First-principles data

SCAN gives V6TeSe in Pm-3 (remark: doubtful: it includes the strain energy of another functional's geometry) a formation energy of -0.2 eV per atom.
r2SCAN predicts that Al₇Cu₃Ru₄ in #123 has a formation energy of -0.6 eV per atom.
SevenNet-0 (machine-learned potential) predicts that Cd₃Mg₂SeSTe₃ in #20 has a formation energy of -0.7 eV per atom.
MS1 gives MgHf2In3 in P4/mmm a formation energy of -0.2 eV per atom.
r²SCAN+D3(BJ) predicts that In3Ga2As5 in C2 has a formation energy of -0.4 eV per atom.
r2SCAN predicts that ordered MgSe₀.₅Te₀.₅ in #122 has a formation energy of -1.3 eV per atom.
rVV10 gives ScSb5Se3Te6 in Cm a formation energy of -0.4 eV per atom.
r2SCAN gives Pt₇Pd₅Sc₂Mg₂ in #121 a formation energy of -0.8 eV per atom.
r2SCAN gives Bi₅Ba in #71 a formation energy of -0.3 eV per atom.
HSE06 predicts that Pd₄ZrHf₂Si₄ in #71 (remark: doubtful: it includes the strain energy of another functional's geometry) has a formation energy of -1.0 eV per atom.
optB88-vdW predicts that Ba2SrCaP2O in Immm has a formation energy of -1.9 eV per atom.
HSE06 gives epsilon-Fe2N-type W₂C (remark: doubtful: it includes the strain energy of another functional's geometry) a formation energy of 0.0 eV per atom. Measurements on W2C (P-3m1) find a formation enthalpy of -26.4 kJ/mol (298 K).
r2SCAN predicts that SnPbCa₂O₆ in #14 has a formation energy of -2.2 eV per atom.
TM predicts that Pt₃MnSr₂Si₄ in #115 has a formation energy of -0.8 eV per atom.
LDA predicts that Pt₄Rh₄W in #139 (remark: doubtful: it includes the strain energy of another functional's geometry) has a formation energy of -0.2 eV per atom.
HSE06+D3(BJ) gives a two-dimensional crystal of TaHfS₃Se in #6 (layer count 1) (remark: doubtful: it includes the strain energy of another functional's geometry) a formation energy of -1.3 eV per atom.
mBEEF gives Sr₃Si₂As₄ in #15 (remark: doubtful: it includes the strain energy of another functional's geometry) a formation energy of -1.0 eV per atom.
r²SCAN+SOC predicts that BiPd₂ in #36 (remark: doubtful: it includes the strain energy of another functional's geometry) has a formation energy of -0.2 eV per atom.
PBEsol predicts that Hf2Ag5Au3 in Amm2 (remark: doubtful: it relaxed to a cell whose proportions differ from the given one's by over 8%) has a formation energy of -0.1 eV per atom.
optPBE-vdW gives Ga₃CdPd₈ in #1 (remark: doubtful: it includes the strain energy of another functional's geometry) a formation energy of -0.5 eV per atom.
rev-vdW-DF2 gives Al₂La₈Ge in #12 (remark: doubtful: it includes the strain energy of another functional's geometry) a formation energy of -0.3 eV per atom.
r2SCAN predicts that Si₇C in #121 has a formation energy of 0.1 eV per atom.
PET-OMat-S (machine-learned potential) predicts that Cr4AgZnTe2Se6 in R3m has a formation energy of -0.4 eV per atom.
PBEsol gives Ag₈Rh in #139 a formation energy of 0.1 eV per atom.
SOGGA11 predicts that LaTlInBiSe4 in P2/m has a formation energy of -0.8 eV per atom.
r2SCAN gives SrIn2P2 in R-3m a formation energy of -0.8 eV per atom.
HSE06 gives Cd₂Hg₆Se₃STe₄ in #6 (remark: doubtful: it includes the strain energy of another functional's geometry) a formation energy of -0.4 eV per atom.
LDA predicts that AgYSTe in #4 (remark: doubtful: it includes the strain energy of another functional's geometry) has a formation energy of -1.1 eV per atom.
PET-MAD-S 1.6 (machine-learned potential) gives RbCl₂F in #8 a formation energy of -1.5 eV per atom.
SCAN+rVV10 gives ordered Ta₀.₂₅Nb₀.₇₅P₂ in #1 (remark: doubtful: it includes the strain energy of another functional's geometry) a formation energy of -0.8 eV per atom.
PBEsol gives Hf2Ir2CoNiAlGa in I212121 a formation energy of -0.7 eV per atom.
PBEsol predicts that Mg2Y3Sc in P4/mmm has a formation energy of 0.0 eV per atom.